* NbWO$_5$ [#38], biaxially strained by +1.2% in the (001) plane: SevenNet-0 (machine-learned potential) mean atomic volume 15 Å3/atom
* CoRuNi$_2$Ge$_4$ [#6], -2.4% [010] uniaxial strain: DFT-PBE D(E) averaged from about 0.2 eV below to about 0.2 eV above E$_F$ 0.434 states/eV per atom
* indium monosulfide, two-dimensional crystal: HSE06@PBE theoretical direct band gap 2.495 eV
* LaMn$_2$Si$_2$ [#139], biaxially strained by +3% in the (001) plane: PET-OMat-S (machine-learned potential) energy relative to the unstrained structure 13.82 meV atom⁻¹, average in-plane stress (tensile positive) 4.071 GPa